Simulation summary

[r2SCAN meta-GGA] Rb2RhAgH6 in No. 164: field gradient Vzz (Rb) = 5.39 ×10²¹ V/m², field gradient's asymmetry (Rb) = 0.00, quadrupole coupling size (Rb) = 17.4 MHz, highest NQR line (Rb) = 8.70 MHz, field gradient Vzz (Rh) = 3.30 ×10²¹ V/m², field gradient's asymmetry (Rh) = 0.00
[r2SCAN meta-GGA] PdPt6Zn2 in C2/m: absorption of a small sphere in water (400 to 700 nm) = 17 μm²/μm³, absorption of a small sphere in water (700 to 1350 nm) = 3.5 μm²/μm³
[r2SCAN meta-GGA] EuPaP2 in No. 166: mean interband ε2 from 800 to 2500 nm = 16
[r2SCAN meta-GGA] Hf8C5 in No. 166: absorption of a small sphere in water (400 to 700 nm) = 17 μm²/μm³, absorption of a small sphere in water (700 to 1350 nm) = 7.4 μm²/μm³
[r2SCAN meta-GGA] CaMgPdGe2 in No. 119: plasma frequency = 4.40 eV, rms Fermi velocity = 7.42 ×10⁵ m/s, resistivity times mean free path = 19.5 ×10⁻¹⁶ Ω m², lowest plasma frequency = 4.08 eV, highest plasma frequency = 4.55 eV, resistivity times mean free path along best axis = 18.5 ×10⁻¹⁶ Ω m²
[r2SCAN+rVV10] Ag2Sn3Te4 in No. 12, 119Sn Mössbauer resonance: mean isomer shift against CaSnO3 or SnO2 = 3.51 mm/s
[r2SCAN meta-GGA] Yb3InC in No. 221: volume = 23 Å³/atom
[r2SCAN+rVV10] Pb7PoBr12 in No. 148: nearest neighbours (Pb–Br) = 3.01 Å, nearest neighbours (Pb–Po) = 3.26 Å
[r2SCAN meta-GGA] CaTi2Ir3 in No. 123 (remark: metallic, and in good metals electrons carry most of the heat): bulk over shear modulus = 2.02, longitudinal sound speed = 4.64 km/s, transverse sound speed = 2.53 km/s, mean sound speed = 2.83 km/s, Debye temperature = 330 K, minimum lattice thermal conductivity = 0.83 W/(m K)
[r2SCAN meta-GGA] Ti2RuGe2 in No. 127: mean Bader charge (Ti) = 1.36 e, mean Bader charge (Ru) = -0.88 e, mean Bader charge (Ge) = -0.92 e
[r2SCAN+rVV10] C22H24CoN4O8 in No. 2: volume = 9 Å³/atom
[r2SCAN meta-GGA] ScZr3Fe8 in No. 160: field gradient Vzz (Sc) = 0.08 ×10²¹ V/m², field gradient's asymmetry (Sc) = 0.00, quadrupole coupling size (Sc) = 0.413 MHz, highest NQR line (Sc) = 0.088 MHz